Calculated properties

HSE06-D3(BJ)//r2SCAN+rVV10 predicts that the reaction Si-H* + SiMe3(NMe2) → Si-SiMe3* + HNMe2 (ligand exchange on a hydrogen-ended surface) on Si(111) with one H atom bonded to every first-layer Si atom (1.15 nm² cell) (remark: not checked against measurements) has an activation energy with respect to the adsorbed reactant of 1.37 eV, a relative energy of the transition state (zero = separated reactants) of 0.86 eV, a reverse activation barrier measured from the adsorbed final state of 1.33 eV and an overall reaction barrier, maximum energy rise from any state to a subsequent state, including product desorption of 1.37 eV.

PBE0-D3(BJ)/SMD//B3LYP-D4 with no outer waters predicts that the aqueous conversion of [In(HO2)2(H2O)5]⁺ (capped octahedral, singlet, ligand bound by 2 O, protonated at O ×2) to [In(HO2)(H2O2)(OH)(H2O)3]⁺ (octahedral, singlet, ligand bound by 1 O and 1 OH, protonated at O ×2 and coordinated O) (balanced by liquid water; ligand, in any protonation state: peroxide) (remark: not checked against measurements) has a standard ΔG at 25 °C of -20.3 kJ mol⁻¹.

ωB97M-V//ωB97X-D3(BJ) gives the gas-phase dissociative ionization e⁻ + IrCp(NMe3) → IrCp + NMe3⁺ + 2 e⁻ (remark: not checked against measurements) a thermochemical reaction threshold ΔE(0 K) of 9.50 eV.

HSE06 gives the C_O–Hᵢ center in monoclinic HfO₂ (on the O site with 3 Hf neighbours at a mean 2.08 Å, net spin 0 μB at charge +3 and 1 μB at charge +2, in a metastable form at charge +3) (remark: it has rearranged away from the named sites; one charge is never the lowest (negative U); the carrier changes its orbital on the way; one vibration describes it poorly; the host also self-traps holes; such barriers missed their lab check, and real ones can be far lower) a classical activation energy for hole capture at charge +2, from the CC diagram of 0.05 eV.

r²SCAN predicts that AlN (wurtzite), Ca content 16.7% and Hf content 16.7% of cation sites (stress-free, one quasi-random Al32Ca8Hf8N48 cell) (remark: not checked against measurements) has a unit-cell edge length a of 3.302 Å and a unit-cell edge c of 5.154 Å.

r2SCAN molecular dynamics gives one impact of a neutral 35 eV Ar atom on amorphous SiO₂ with a free OH surface concentration of 1.4 × 10¹⁴ cm⁻² (incident along the normal, aimed at a point 0.1 Å from the highest Si atom, on a line that passes 1.28 Å from O at the top and 1.96 Å from H 0.1 Å above the top, slab at 0 K, depths below the host's highest atom, negative above it) (remark: one trajectory, not a mean; a learned potential made the glass) a projectile kinetic energy Ek at time 1 fs of 35.01 eV, a projectile kinetic energy Ek at time 6 fs of 34.85 eV, a projectile kinetic energy Ek at time 11 fs of 33.52 eV, a projectile kinetic energy Ek at time 16.3 fs of 27.72 eV, a projectile kinetic energy Ek at time 22.5 fs of 13.71 eV and a projectile kinetic energy Ek at time 24 fs of 9.16 eV.

r²SCAN gives a metal with a share of the trapped electrons at an O vacancy (charge 0) in amorphous InGaZnO₄ with a low mass density of 4.75 g cm⁻³ (remark: such values missed their lab check; a learned potential made the glass; some sites aren't minima in HSE06; some sites include a lasting rearrangement of the glass) an absolute ⁷¹Ga C_Q (mean of 16 sites where that metal is Ga) of 18.3 MHz, an absolute ⁷¹Ga C_Q (lowest of 16 sites where that metal is Ga) of 10.0 MHz, a maximum absolute ⁷¹Ga quadrupolar coupling constant C_Q among 16 sites where that atom is Ga of 27.1 MHz and a site-to-site variation (1σ) in the magnitude of the ⁷¹Ga nuclear quadrupole coupling constant C_Q among 16 gallium sites of 6.5 MHz.

r2SCAN-D4//ωB97X-D3(BJ) predicts that the gas-phase dissociative ionization e⁻ + RuI2(CO) → RuI(CO)⁺ + I + 2 e⁻ (remark: not checked against measurements; includes a large, rough spin-orbit shift) has a thermochemical reaction threshold ΔE(0 K) of 10.72 eV.